DFT results

- Co3B2O6 [Pnnm], Fe substituting for Co (site 1 of 2), 1 in 12: r²SCAN (remark: not the ground state) substitution energy -0.23 eV
- PtPd6Cd [P4/mmm, tetragonal]: r²SCAN a-axis lattice constant 3.933 Å, lattice constant c 8.007 Å, mass per unit volume 12.69 g/cm³, average nearest-neighbor distance ⟨d_NN⟩ 2.780 Å, average distance between Cd and its 12 nearest neighbours 2.815 Å
- In2GaSe3 [C2/m, monoclinic], substitutional cadmium on the indium site (CdIn) (next to 1 In and 3 Se), 1-in-12 replacement: r²SCAN+D3(BJ) substitution energy 1.00 eV
- SrLa5In6 [Immm, orthorhombic], neutral strontium on the lanthanum site (SrLa) (site 2 of 3), 24-atom simulation cell, with respect to the elemental phases: PET-OMat-S (machine-learned potential) defect formation energy 0.30 eV
- Ca2BiAs [P4/mmm], (110) surface, 7.5 Å film: r²SCAN+SOC surface energy σ 0.47 J/m2
- ScAg2Zn [P4mm], (110) surface, 7.0 Å film: HSE workfunction 3.77 eV
- copper germanium sulfide (Cu2GeS3) [Imm2, orthorhombic], (010) surface plane, t_film = 22.1 Å: GGA-PBEsol DOS within ~0.2 eV of E_F 0.083 states/eV per atom
- lithium niobate (LiNbO3) [Pm, monoclinic], substitutional rhenium on the niobium site (ReNb), 1-in-6 replacement: DFT-LDA (remark: doubtful: it includes the strain energy of another functional's geometry) substitution energy 4.41 eV
- YNiP [P63/mmc], neutral C interstitial, 36-atom cell: PBEsol+DMFT maximum long-time d-shell magnetic moment in the paramagnetic phase 0.085 μB, instantaneous d-shell moment (maximum over sites) 1.056 μB
- barium titanium selenide (BaTiSe3) [P3m1, trigonal], (11-20) surface plane, t_film = 6.8 Å: HSE electron affinity χ 3.40 eV
- YPSe4 [P-1]: PET-MAD-S 1.6+D3(BJ) (machine-learned potential) cell volume per atom 27.0 Å³/atom
- InGa5Al2P8 [Pm, monoclinic], neutral indium on the phosphorus site (InP) (site 6 of 8), 32-atom simulation cell, with respect to the elemental phases: PET-MAD-S 1.6 (machine-learned potential) defect formation energy 4.07 eV
- potassium tetrachloroaurate(III) (KAuCl4) [P2_1/c, monoclinic], substitutional cobalt on the gold site (CoAu) (site 1 of 2), 1-in-4 replacement: DFT-LDA net spin magnetic moment per cell 2.005 μB, maximum local spin moment 1.530 μB
- YSc5InN7 [Cm, monoclinic], neutral interstitial lithium (Li_i), calculated in a cell of 28 atoms: HSE calculated largest eigenvalue gap in the neighborhood of the Fermi level 1.621 eV, calculated HOMO-LUMO energy gap ΔE_HL 0.000 eV
- tungsten(VI) oxide (WO3) [P-42_1m, tetragonal]: EV93 calculated largest eigenvalue gap in the neighborhood of the Fermi level 1.542 eV, calculated HOMO-LUMO energy gap ΔE_HL 1.542 eV [measured: WO3 (monoclinic, P21/c): band gap 2.8 eV]
- NbAu(110) [P4/mmm, tetragonal], t_film = 12.0 Å: r²SCAN workfunction 4.28 eV
- BaCaNi(010) [P2_1/m, monoclinic], t_film = 8.3 Å: r²SCAN average nearest-neighbor distance ⟨d_NN⟩ 2.687 Å, distance between the top and bottom atomic planes of the slab 6.686 Å, minimum atomic pair distance r_min 2.269 Å
- BeZn3Se4(100) [I-42m, tetragonal], t_film = 11.0 Å: HSE electron affinity χ 4.67 eV
- Ti2Se3 [P21/m], (010) surface, 7.0 Å film: DFT-LDA electron affinity χ 5.01 eV
- InAl7P6As2 [Cm, monoclinic], substitutional sulfur on the arsenic site (SAs) (site 1 of 2), 1-in-4 replacement: GGA-PBEsol calculated largest eigenvalue gap in the neighborhood of the Fermi level 1.063 eV, calculated HOMO-LUMO energy gap ΔE_HL 0.000 eV
- Sr2Au6Ga3 [R-3c, rhombohedral], substitutional aluminum on the gallium site (AlGa), 1-in-12 replacement: SCAN+rVV10 DOS within ~0.4 eV of E_F 0.319 states/eV per atom
- Ni8In(110) [I4/mmm, tetragonal], t_film = 10.7 Å: DFT-LDA DOS within ~0.2 eV of E_F 1.781 states/eV per atom, spin polarisation of the electronic states near the Fermi level -67.34 %, maximum local spin moment 0.524 μB
- Sc4PdNi2Ag [R-3m, rhombohedral]: r²SCAN+rVV10 DOS within ~0.4 eV of E_F 0.674 states/eV per atom
- In2GaAl2N5 [I-4m2]: r²SCAN a-axis lattice constant 3.273 Å, lattice constant c 23.34 Å